DFT results

With TASK, we obtain for Ga_Al defect near the interface between amorphous Al2O3 and the amorphous InGa3Zn2O8 beneath it (2.0 Å from interface 2 in a-Al2O3, coordinated by 4 O) (remark: one site in one model; shallow levels aren't counted) a charge state stable throughout the band gap of amorphous InGa3Zn2O8 of 0.00 e.